{"formula": "amorphous In-Ga-Zn oxide (In:Ga:Zn = 2:2:1)", "case": "O atom (bonded to 3 Zn; 3.11 Å from the defect) at interstitial H (charge -1; as H on metal; nearest metals Zn at 1.7 Å, Ga at 1.7 Å, Ga at 3.1 Å, Ga at 3.4 Å and Zn at 3.5 Å)", "xc": "DFT (r2SCAN)", "remark": "not checked against measurements; a learned potential made the glass; usually not the lowest form at this charge; without the cell's charged background, about 0.2 eV higher per unit of positive charge; with the core hole its sign may differ", "initial-state O 1s binding-energy shift (relative to its element's mean in the defect-free film) [eV]": -0.74, "initial-state O 1s binding-energy shift (relative to the same atom without the defect) [eV]": -0.04}
{"formula": "amorphous oxide with a metal composition of In:Ga:Zn = 1:3:6", "case": "O atom (bonded to 1 Ga and 3 Zn; 3.02 Å from the defect) at an O vacancy holding one H (charge -1; as H on metal; the missing O was bonded to 1 In and 2 Zn; nearest metals Zn at 1.8 Å, In at 2.1 Å, Zn at 2.8 Å, Zn at 2.8 Å and Zn at 3.0 Å)", "xc": "DFT (r2SCAN)", "remark": "not checked against measurements; a learned potential made the glass; it may ionize in a larger cell; metals trap two of the electrons, and in HSE06 such forms are almost never as stable as charge +1; without the cell's charged background, about 0.2 eV higher per unit of positive charge; with the core hole its sign may differ", "initial-state O 1s binding-energy shift (relative to its element's mean in the defect-free film) [eV]": 0.50, "initial-state O 1s binding-energy shift (relative to the same atom without the defect) [eV]": 0.00}
{"formula": "amorphous oxide with a metal composition of In:Ga:Zn = 2:3:1", "case": "O atom (bonded to 2 Ga and 1 Zn; 3.15 Å from the defect) at an O vacancy (charge +2; the missing O was bonded to 1 In and 2 Ga; nearest metals In at 2.2 Å, Ga at 2.2 Å, Ga at 2.3 Å, In at 3.4 Å and Zn at 3.4 Å)", "xc": "DFT (r2SCAN)", "remark": "not checked against measurements; a learned potential made the glass; without the cell's charged background, about 0.2 eV higher per unit of positive charge; with the core hole its sign may differ", "initial-state O 1s binding-energy shift (relative to its element's mean in the defect-free film) [eV]": -0.54, "initial-state O 1s binding-energy shift (relative to the same atom without the defect) [eV]": 0.02}
{"formula": "amorphous InGaZnO4", "case": "O atom (bonded to 2 In, 1 Ga and 1 Zn; to 2 In and 1 Ga without the defect; 2.56 Å from the defect) at interstitial H (charge -1; as H on metal; nearest metals Ga at 1.6 Å, Ga at 2.1 Å, Zn at 3.3 Å, In at 3.3 Å and Ga at 3.3 Å)", "xc": "DFT (r2SCAN)", "remark": "not checked against measurements; a learned potential made the glass; usually not the lowest form at this charge; without the cell's charged background, about 0.2 eV higher per unit of positive charge; with the core hole its sign may differ", "initial-state O 1s binding-energy shift (relative to its element's mean in the defect-free film) [eV]": -0.06, "initial-state O 1s binding-energy shift (relative to the same atom without the defect) [eV]": -0.28}